Within DFT (PBEsol), Ti$_{2}$Fe$_{2}$Ir$_{2}$AlGa (space group P$\bar{4}$m2) is found to have a C44 of 131.8 GPa, a Voigt-Reuss-Hill Poisson ratio ν$_{VRH}$ of 0.275, a longitudinal wave speed c$_{L}$ in a polycrystal of 6.033 km s⁻¹, a v$_{t}$ (polycrystal) of 3.360 km s⁻¹ and a Debye characteristic temperature from elastic data of 473.9 K.

SrCd$_{2}$P$_{2}$ (space group P$\bar{3}$m1) was studied in MACE-MPA-0 (machine-learned potential), where its C44 equals 27.32 GPa, its Voigt-Reuss-Hill Poisson ratio ν$_{VRH}$ equals 0.280, its longitudinal wave speed c$_{L}$ in a polycrystal equals 4.331 km s⁻¹, its v$_{t}$ (polycrystal) equals 2.395 km s⁻¹ and its Debye characteristic temperature from elastic data equals 274.1 K.

Within PET-OMat-S (machine-learned potential), Mg6RuS6O2 (space group I4/mmm) is found to have a C44 of 41.01 GPa, a Voigt-Reuss-Hill Poisson ratio ν$_{VRH}$ of 0.219, a longitudinal wave speed c$_{L}$ in a polycrystal of 6.565 km s⁻¹, a v$_{t}$ (polycrystal) of 3.937 km s⁻¹ and a Debye characteristic temperature from elastic data of 503.8 K.

Within PET-MAD-S 1.6 (machine-learned potential), In4NPAs2 (space group P-4m2) is found to have a C44 of 40.96 GPa, a Voigt-Reuss-Hill Poisson ratio ν$_{VRH}$ of 0.307, a Vickers hardness (empirical model) of 4.853 GPa, a longitudinal wave speed c$_{L}$ in a polycrystal of 4.511 km s⁻¹, a v$_{t}$ (polycrystal) of 2.382 km s⁻¹ and a Debye characteristic temperature from elastic data of 275.0 K.

BaIrSnO$_{6}$ (space group P312) was studied in SevenNet-l3i5 (machine-learned potential), where its C44 equals 31.81 GPa, its Voigt-Reuss-Hill Poisson ratio ν$_{VRH}$ equals 0.321, its longitudinal wave speed c$_{L}$ in a polycrystal equals 4.431 km s⁻¹, its v$_{t}$ (polycrystal) equals 2.275 km s⁻¹ and its Debye characteristic temperature from elastic data equals 299.3 K.

MnAu9Pt2 (space group P4/mmm) was studied in PET-OMat-S (machine-learned potential), where its C44 equals 32.69 GPa, its Voigt-Reuss-Hill Poisson ratio ν$_{VRH}$ equals 0.429, its longitudinal wave speed c$_{L}$ in a polycrystal equals 3.146 km s⁻¹, its v$_{t}$ (polycrystal) equals 1.108 km s⁻¹ and its Debye characteristic temperature from elastic data equals 145.1 K.

Within PET-OMat-S (machine-learned potential), Mg$_{2}$ScCd (space group I4/mmm) is found to have a C44 of 41.40 GPa, a Voigt-Reuss-Hill Poisson ratio ν$_{VRH}$ of 0.296, a longitudinal wave speed c$_{L}$ in a polycrystal of 4.460 km s⁻¹, a v$_{t}$ (polycrystal) of 2.400 km s⁻¹ and a Debye characteristic temperature from elastic data of 284.2 K.

Ta5V2 (space group R-3m) was studied in PET-OMat-S (machine-learned potential), where its C44 equals 33.19 GPa, its Voigt-Reuss-Hill Poisson ratio ν$_{VRH}$ equals 0.417, its longitudinal wave speed c$_{L}$ in a polycrystal equals 3.978 km s⁻¹, its v$_{t}$ (polycrystal) equals 1.503 km s⁻¹ and its Debye characteristic temperature from elastic data equals 197.5 K.